Ti₅W in P4/mmm, no. 123 by HSE => calculated band-gap energy 0.00 eV